{"compound": "rhombohedral scandium yttrium indium oxide (ScY2InO6)", "space_group": "R3, No. 146", "method": "MACE-MPA-0 (machine-learned potential)", "remark": "without LO-TO splitting", "top zone-centre optical mode [cm⁻¹]": 577}
{"compound": "tetragonal tantalum trialuminide (TaAl3)", "space_group": "P4/mmm, No. 123", "method": "PBEsol", "density [g cm⁻³]": 6.617, "mean nearest-neighbour distance [Å]": 2.782, "unit cell dimension a [Å]": 2.782, "c-axis length [Å]": 8.491, "⟨d⟩ from the Al site to its 8 NNs [Å]": 2.834, "experiment": "TaAl3 (I4/mmm): density = 6.92 g/cm³ (X-ray density)"}